Calculated properties

With GGA-PBE, we obtain for ZrTaC2 in R-3m a V/N of 12.1 Å3/atom. Calculations on AuGaSeTe in P3m1 (P = 2 GPa) with GGA-PBE yield a V/N of 27.8 Å3/atom.